We ran PBE0-D3(BJ) on the gas-phase reaction La(NiPr2)3 → La(NiPr2)2 + NiPr2 (remark: not checked against measurements) and found that its reaction enthalpy for bond cleavage at 298 K is 339.4 kJ/mol and its reaction entropy ΔS$_{r}$ (298 K, 1 bar) is 198 J/(mol K). We ran r²SCAN-D4//PBE0-D3(BJ) on the gas-phase reaction GeH2(NHMe2) → GeH2 + HNMe2 (remark: not checked against measurements) and found that its reaction enthalpy for bond cleavage at 298 K is 130.7 kJ/mol. We ran PBE0-D3(BJ) on the gas-phase reaction Sn(NMe2) → Sn + NMe2 (remark: not checked against measurements; spin-orbit coupling is treated only roughly) and found that its reaction enthalpy for bond cleavage at 298 K is 226.3 kJ/mol and its reaction entropy ΔS$_{r}$ (298 K, 1 bar) is 123 J/(mol K). When the gas-phase reaction Si(OMe)3(OSiH3) → Si(OMe)3 + OSiH3 is calculated with ωB97M-V//PBE0-D3(BJ) (remark: not checked against measurements), the reaction enthalpy for bond cleavage at 298 K is 598.6 kJ/mol, the ΔG$_{r}$ at 298 K and 1 bar is 546 kJ/mol, the ΔG$_{r}$ at 500 K and 1 bar is 509 kJ/mol and the ΔG$_{r}$ at 700 K and 1 bar is 471 kJ/mol. We ran CCSD(T)//PBE0-D3(BJ) on the gas-phase reaction PMe2(OiPr) → PMe2 + OiPr (remark: not checked against measurements) and found that its reaction enthalpy for bond cleavage at 298 K is 363.3 kJ/mol. We ran r²SCAN-D4//PBE0-D3(BJ) on the gas-phase reaction ZnMe(OAc) → ZnMe + OAc (remark: not checked against measurements) and found that its reaction enthalpy for bond cleavage at 298 K is 406.9 kJ/mol. We ran ωB97M-V//PBE0-D3(BJ) on the gas-phase reaction MoOBr3 → MoOBr2 + Br and found that its reaction enthalpy for bond cleavage at 298 K is 244.7 kJ/mol, its ΔG$_{r}$ at 298 K and 1 bar is 206 kJ/mol, its ΔG$_{r}$ at 500 K and 1 bar is 179 kJ/mol and its ΔG$_{r}$ at 700 K and 1 bar is 152 kJ/mol. When the gas-phase reaction Hf(tBu)(OMe)3 → Hf(OMe)3 + tBu is calculated with CCSD(T)//PBE0-D3(BJ) (remark: not checked against measurements), the reaction enthalpy for bond cleavage at 298 K is 276.3 kJ/mol. We ran CCSD(T)//PBE0-D3(BJ) on the gas-phase reaction SiH3Et → SiH2Et + H and found that its reaction enthalpy for bond cleavage at 298 K is 386.9 kJ/mol. When the gas-phase reaction GeH3Et → GeH2Et + H is calculated with ωB97M-V//PBE0-D3(BJ), the reaction enthalpy for bond cleavage at 298 K is 351.9 kJ/mol, the ΔG$_{r}$ at 298 K and 1 bar is 316 kJ/mol, the ΔG$_{r}$ at 500 K and 1 bar is 292 kJ/mol and the ΔG$_{r}$ at 700 K and 1 bar is 266 kJ/mol. We ran ωB97M-V//PBE0-D3(BJ) on the gas-phase reaction Mo(NtBu)2(Me-amd)2 → Mo(NtBu)2(Me-amd) + Me-amd (Me-amd: N,N'-dimethylacetamidinato) (remark: not checked against measurements) and found that its reaction enthalpy for bond cleavage at 298 K is 276.1 kJ/mol, its ΔG$_{r}$ at 298 K and 1 bar is 211 kJ/mol, its ΔG$_{r}$ at 500 K and 1 bar is 164 kJ/mol and its ΔG$_{r}$ at 700 K and 1 bar is 117 kJ/mol. We ran ωB97M-V//PBE0-D3(BJ) on the gas-phase reaction BiMe2(OtBu) → BiMe2 + OtBu (remark: not checked against measurements) and found that its reaction enthalpy for bond cleavage at 298 K is 254.4 kJ/mol, its ΔG$_{r}$ at 298 K and 1 bar is 202 kJ/mol, its ΔG$_{r}$ at 500 K and 1 bar is 164 kJ/mol and its ΔG$_{r}$ at 700 K and 1 bar is 127 kJ/mol. We ran CCSD(T)//PBE0-D3(BJ) on the gas-phase reaction AlMe3(thf) → AlMe3 + THF (thf: tetrahydrofuran) and found that its reaction enthalpy for bond cleavage at 298 K is 97.8 kJ/mol. When the gas-phase reaction Si(iBu)Cl3 → SiCl3 + iBu is calculated with ωB97M-V//PBE0-D3(BJ), the reaction enthalpy for bond cleavage at 298 K is 387.5 kJ/mol, the ΔG$_{r}$ at 298 K and 1 bar is 329 kJ/mol, the ΔG$_{r}$ at 500 K and 1 bar is 288 kJ/mol and the ΔG$_{r}$ at 700 K and 1 bar is 247 kJ/mol. When the gas-phase reaction SnH2(py) → SnH2 + pyridine (py: pyridine) is calculated with CCSD(T)//PBE0-D3(BJ) (remark: not checked against measurements), the reaction enthalpy for bond cleavage at 298 K is 91.8 kJ/mol. When the gas-phase reaction IrCp(C4H6) → Ir(C4H6) + Cp (C4H6: butadiene) is calculated with CCSD(T)//PBE0-D3(BJ) (remark: not checked against measurements), the reaction enthalpy for bond cleavage at 298 K is 531.3 kJ/mol. When the gas-phase reaction Mg(vinyl)Cl → MgCl + vinyl is calculated with CCSD(T)//PBE0-D3(BJ) (remark: not checked against measurements), the reaction enthalpy for bond cleavage at 298 K is 298.0 kJ/mol. We ran CCSD(T)//PBE0-D3(BJ) on the gas-phase reaction GaEt3(AsH3) → GaEt3 + AsH3 and found that its reaction enthalpy for bond cleavage at 298 K is 28.6 kJ/mol. When the gas-phase reaction La(OiPr)3 → La(OiPr)2 + OiPr is calculated with r²SCAN-D4//PBE0-D3(BJ) (remark: not checked against measurements), the reaction enthalpy for bond cleavage at 298 K is 431.4 kJ/mol. When the gas-phase reaction MgCp2(thf) → MgCp2 + THF (thf: tetrahydrofuran) is calculated with CCSD(T)//PBE0-D3(BJ) (remark: not checked against measurements), the reaction enthalpy for bond cleavage at 298 K is 32.3 kJ/mol. When the gas-phase reaction HfCl3(NHiPr) → HfCl3 + NHiPr is calculated with CCSD(T)//PBE0-D3(BJ) (remark: not checked against measurements), the reaction enthalpy for bond cleavage at 298 K is 436.3 kJ/mol. We ran r²SCAN-D4//PBE0-D3(BJ) on the gas-phase reaction ZrCl3(NEt2) → ZrCl3 + NEt2 (remark: not checked against measurements) and found that its reaction enthalpy for bond cleavage at 298 K is 357.9 kJ/mol. When the gas-phase reaction GaH2Br → GaHBr + H is calculated with PBE0-D3(BJ) (remark: not checked against measurements), the reaction enthalpy for bond cleavage at 298 K is 310.9 kJ/mol and the reaction entropy ΔS$_{r}$ (298 K, 1 bar) is 121 J/(mol K). We ran r²SCAN-D4//PBE0-D3(BJ) on the gas-phase reaction SbMe2(OMe) → SbMe2 + OMe (remark: not checked against measurements) and found that its reaction enthalpy for bond cleavage at 298 K is 269.5 kJ/mol.